First-principles data

Within hybrid DFT (HSE06), Sn on Hf's site next to Zr on Hf's site in monoclinic HfO2 (space group P21/c) (charge -1, spin 1/2, about C1 symmetry, nucleus: O with 3 Hf at 2.10 to 2.21 Å and 1 Sn at 2.35 Å, 2.35 Å from the atom with the most spin) (remark: this charge is never the stable one) is found to have a principal ¹⁷O hyperfine value (smallest in size) of -55.0 MHz, a principal ¹⁷O hyperfine value (middle in size) of -55.2 MHz, a principal ¹⁷O hyperfine value (largest in size) of -73.5 MHz and a core-polarization part of the isotropic ¹⁷O hyperfine coupling of 3.94 MHz.
The etch step (*O)3Si(OH) + HF(g) + HF(g) → (*O)2SiF(OH) + *OH + HF(g) (HF breaking the Si-O back bond, with a second HF as the proton's relay) on (10-10) α-quartz SiO2 bearing 7.6 vicinal OH groups per nm² (computational cell spanning 1.31 nm² in the surface plane) was studied in transition-state theory on HSE06-D3(BJ)//r2SCAN+rVV10 with a ωB97M-V cluster correction (remark: r2SCAN+rVV10 missed its lab check on barriers; the products lie above the transition state), where its log10 of the rate constant of crossing the barrier in s⁻¹ (from the adsorbed state, 25 °C) equals -20.8, its log10 of the rate constant of crossing the barrier in s⁻¹ (from the adsorbed state, 250 °C) equals -6.9 and its log10 of the rate constant of crossing the barrier in s⁻¹ (from the adsorbed state, 600 °C) equals 0.4.